{"compound": "C14H8O2", "space_group": "P21/c", "system": "under an applied pressure of 1.5 GPa", "method": "HSE06+D3", "electron effective mass [m0]": 2.34}